Simulation summary

Q: What does HSE06 give for Sr4Ta2O9 (P-3c1)?
A: The calculated E_gap is 5.8 eV.
Experiment gives Sr4Ta2O9 (cubic) a band gap of 4.81 eV (powder).

Task: estimate the HSE06 result for monoclinic Ag₂CdSnSeS₃ (Cm).
Answer: calculated E_gap 1.1 eV